| crystal | symmetry | system | theory | remark | shortest interatomic distance [Å] |
|---|---|---|---|---|---|
| VCo2NiSi2 | No. 11 | - | PBEsol | - | 2.204 |
| MgSb2 | No. 11 | - | PBEsol | - | 2.922 |
| WTiO4 | P2/c | - | PBE | - | 1.922 |
| AgCuAl | C2/m | - | PBEsol | - | 2.530 |
| yttrium niobate (YNbO4) | No. 13 | - | PBE | - | 1.856 |
| GaAl2 | No. 12 | - | PBEsol | - | 2.823 |
| Ta3GeSi5 | No. 5 | - | PBEsol | - | 2.535 |
| bcc Fe | Im-3m | (111) surface, 10.5 Å film | PBEsol | doubtful | 2.304 |
| Ce2Cu3Zn | No. 8 | - | PBEsol | - | 2.487 |
| magnesium metagermanate (MgGeO3) | No. 12 | - | PBE | - | 1.789 |
| Sb2SeTe2 | No. 12 | - | PBEsol | - | 2.774 |
| Y2HfSiO7 | Cm | - | PBEsol | - | 1.635 |
| SnSi3CGe3 | No. 8 | - | PBEsol | - | 1.898 |
| Au4Ag | No. 12 | - | PBEsol | - | 2.875 |
| Li2ScBiS4 | No. 12 | - | PBEsol | - | 2.596 |
| W3Ge2Si4 | C2/m | - | PBE | - | 2.593 |